First-principles data

crystal, case, theory, remark, result
"rearranged form of amorphous InGaZnO4 with OH, after replacing 3.4 OH per nm² by Br", "removal of one surface atom as ZnBr2(g), 1.16 nm² cell", RPBE//r²SCAN+rVV10, "not checked against measurements; a rebuilt layer, which a real surface needn't reach; an upper bound; one patch of a glass that a learned potential made", "removal energy (at the easiest site found, with any ligands taken from the surface) 2.31 eV"
CH₃C(a) → CH₃(a) + C(a) on the rhodium (211) surface, -, rev-vdW-DF2, -, C-C distance in the transition state (breaking bond) 2.00 Å; magnitude of the transition state's imaginary frequency (rigid slab) 404 cm-1; net Bader charge on the adsorbate in the transition state -0.40 e; zero-point correction to the forward barrier -0.09 eV
amorphous HfO₂ surface bearing 6.7 OH groups per nm², "inhibitor layer of butylamine (bound by BuNH2 + OH* → C4H10N* + H2O), 1.19 nm² of surface per supercell", HSE06-D3(BJ)//r²SCAN+rVV10, r2SCAN+rVV10 missed its lab check on layers' densities and losses; one patch of a glass that a learned potential made; the full layer is unfavourable at 200 °C and 100 Pa, saturation coverage (until sites run out or further molecules gain over 0.5 eV less than the first) 4.2 molecules per nm²
clean ruthenium (0001) surface, "ordered monolayer of the sulfonic acid C8H18O3S (R-SO3H → RSO3* + ½ H2, R = octyl), molecules packed at 3.97 per nm², 1 to a cell", BEEF-vdW on rev-vdW-DF2 geometries, this kind of calculation missed its lab check; such changes were mostly too negative, change in work function on coating -2.67 eV
tetragonal (P42/nmc) Hf0.5Zr0.5O2 with Te on 12.5% of the cation sites, "stress-free, one quasi-random Hf14Zr14Te4O64 cell", r2SCAN, "the same calculation in r2SCAN+rVV10 missed its lab check; the tetragonal cell is distorted, and is tetragonal only on average", energy relative to the polar Pca21 phase 53.8 meV per formula unit
bare Mo(110), "trimethylaluminium adsorbed, 1.12 nm² cell", rev-vdW-DF2//r²SCAN+rVV10, "this method missed its lab check on desorption; a lower, reacted state exists", molecular adsorption energy (negative if bound) -1.85 eV
the reaction Mo(NH3)Cl* → Mo(NH3)* + Cl* on Mo/N-terminated β-Mo2N(001), -, r²SCAN+rVV10//rev-vdW-DF2, this method puts whole depositions too far uphill, reaction energy (each species adsorbed separately) 0.32 eV
Ga-Zn-O in the amorphous phase (Ga:Zn at. ratio 1:5), "O vacancy holding one H (charge 0; as H on metal; the missing O was bonded to 1 Ga and 3 Zn; nearest metals Ga at 1.7 Å, Zn at 2.1 Å, Zn at 2.1 Å, Zn at 2.5 Å and Ga at 3.2 Å)", LAK on r²SCAN geometries, not checked against measurements; a learned potential made the glass; this form is never the stable one in HSE06, "standard deviation of the whole ESR pattern from In, Ga and H hyperfine splittings 90.0 mT; standard deviation of the whole ESR pattern from In, Ga and H hyperfine splittings (without the nucleus that adds most) 1.1 mT; participation ratio of the spin (as a share of a cell of about 150 atoms) 0.039"